## wurtzite Al0.67Sc0.33N doped with 16.7% B on the cation sites, (0001) thin film, in-plane biaxial strain +1%, one Al24Sc16B8N48 quasirandom supercell, homogeneous ferroelectric switching along the path through the planar h-BN-like configuration
PBEsol results
Ps = ΔP/2 along the c axis: 91.3 μC cm⁻²